Computed values

With ωB97X-D3(BJ), we obtain for the gas-phase reaction of Pt(CH3)2 with HCl giving the oxidative-addition product PtH(CH3)2Cl a r(Cl···H) in the product (cleaved bond) of 3.64 angstrom, a Mayer bond index for the cleaved Cl-H bond in the product of 0.06, a Pt-Cl distance in the product (new bond) of 2.30 angstrom, a Mayer bond order of the new Pt-Cl bond in the product of 0.79, a Pt-H distance in the product (new bond) of 1.52 angstrom and a Mayer bond order of the new Pt-H bond in the product of 0.83.
With ωB97X-D3(BJ), we obtain for the TS of the oxidative addition Ru(CO)4(g) + HCl(g) → RuHCl(CO)4(g) (singlet pathway) a d(Cl–H) of the breaking bond of 1.45 angstrom, a Mayer bond order for the Cl-H bond being cleaved of 0.59, a d(Ru–Cl) of the forming bond of 2.59 angstrom, a MBO of the forming Ru–Cl bond of 0.47, a d(Ru–H) of the forming bond of 1.83 angstrom and a MBO of the forming Ru–H bond of 0.35.
Calculations on the gas-phase oxidative addition Rh(EtCp) + HCl → RhH(EtCp)Cl with ωB97X-D3(BJ) yield a r(Cl···H) in the product (cleaved bond) of 2.67 angstrom, a Mayer bond index for the cleaved Cl-H bond in the product of 0.03, a Rh-Cl distance in the product (new bond) of 2.26 angstrom, a Mayer bond order of the new Rh-Cl bond in the product of 0.85, a Rh-H distance in the product (new bond) of 1.55 angstrom and a Mayer bond order of the new Rh-H bond in the product of 0.91.
Calculations on the reactant complex of the gas-phase oxidative addition Ru(C2H5)Cp(CO) + HCl → RuH(C2H5)CpCl(CO) (singlet) with ωB97X-D3(BJ) yield a r(Cl–H) of the scissile bond of 1.31 angstrom, a Mayer bond order of the Cl–H bond broken in the reaction of 0.89, a Ru–Cl separation for the bond created by the reaction of 3.79 angstrom, a Ru-Cl Mayer bond order (bond formed by the reaction) of 0.04, a Ru–H separation for the bond created by the reaction of 2.50 angstrom and a Ru-H Mayer bond order (bond formed by the reaction) of 0.05.
Calculations on the transition state of the gas-phase oxidative addition RhCl(PF3) + HCl → RhHCl2(PF3) (triplet path) with ωB97X-D3(BJ) yield a d(Cl–H) of the breaking bond of 1.75 angstrom, a Mayer bond order for the Cl-H bond being cleaved of 0.30, a d(Rh–Cl) of the forming bond of 2.33 angstrom, a MBO of the forming Rh–Cl bond of 0.76, a d(Rh–H) of the forming bond of 1.56 angstrom and a MBO of the forming Rh–H bond of 0.65.
Calculations on the transition state of the gas-phase oxidative addition WCp2 + HCl → WHCp2Cl (on the triplet surface) with ωB97X-D3(BJ) yield a d(Cl–H) of the breaking bond of 1.69 angstrom, a Mayer bond order for the Cl-H bond being cleaved of 0.34, a d(W–Cl) of the forming bond of 3.31 angstrom, a MBO of the forming W–Cl bond of 0.28, a d(W–H) of the forming bond of 1.82 angstrom and a MBO of the forming W–H bond of 0.53.
With ωB97X-D3(BJ), we obtain for the transition state of the gas-phase oxidative addition MoCp(CO)(NO) + HCl → MoHCpCl(CO)(NO) (singlet pathway) a d(Cl–H) of the breaking bond of 1.30 angstrom, a Mayer bond order for the Cl-H bond being cleaved of 0.88, a d(Mo–Cl) of the forming bond of 2.63 angstrom, a MBO of the forming Mo–Cl bond of 0.39, a d(Mo–H) of the forming bond of 2.48 angstrom and a MBO of the forming Mo–H bond of 0.06.
With ωB97X-D3(BJ), we obtain for the reactant complex of the gas-phase oxidative addition Rh(Me-amd)(CO)2 + HCl → RhH(Me-amd)Cl(CO)2 (singlet; Me-amd: N,N'-dimethylacetamidinate) a r(Cl–H) of the scissile bond of 1.32 angstrom, a Mayer bond order of the Cl–H bond broken in the reaction of 0.86, a Rh–Cl separation for the bond created by the reaction of 3.44 angstrom, a Rh-Cl Mayer bond order (bond formed by the reaction) of 0.10, a Rh–H separation for the bond created by the reaction of 2.15 angstrom and a Rh-H Mayer bond order (bond formed by the reaction) of 0.09.
With DFT-r2SCAN, we obtain for interstitial H paired with Cl substituting for Cu in Cu [Fm-3m] (supercell, N_sites = 108) a Cl–H distance in the lowest-energy configuration found of 2.46 angstrom.
Calculations on the TS of the oxidative addition CoCl2(g) + HCl(g) → CoHCl3(g) (doublet PES) with ωB97X-D3(BJ) (remark: spin-contaminated) yield a d(Cl–H) of the breaking bond of 2.05 angstrom, a Mayer bond order for the Cl-H bond being cleaved of 0.14, a d(Co–Cl) of the forming bond of 2.09 angstrom, a MBO of the forming Co–Cl bond of 1.02, a d(Co–H) of the forming bond of 1.42 angstrom and a MBO of the forming Co–H bond of 0.73.
Calculations on the oxidative addition reaction Ir(Me-amd)(CO)(g) + HCl(g) → IrH(Me-amd)Cl(CO)(g) (Me-amd: N,N'-dimethylacetamidinate) with ωB97X-D3(BJ) yield a r(Cl···H) in the product (cleaved bond) of 3.03 angstrom, a Mayer bond index for the cleaved Cl-H bond in the product of 0.00, an Ir-Cl distance in the product (new bond) of 2.31 angstrom, a Mayer bond order of the new Ir-Cl bond in the product of 0.83, an Ir-H distance in the product (new bond) of 1.53 angstrom and a Mayer bond order of the new Ir-H bond in the product of 0.97.
Calculations on the gas-phase oxidative addition Ir(acac)(cod) + HCl → IrH(acac)(cod)Cl (acac: acetylacetonate, cod: 1,5-cyclooctadiene) with ωB97X-D3(BJ) yield a r(Cl···H) in the product (cleaved bond) of 2.67 angstrom, a Mayer bond index for the cleaved Cl-H bond in the product of 0.00, an Ir-Cl distance in the product (new bond) of 2.35 angstrom, a Mayer bond order of the new Ir-Cl bond in the product of 0.82, an Ir-H distance in the product (new bond) of 1.56 angstrom and a Mayer bond order of the new Ir-H bond in the product of 0.85.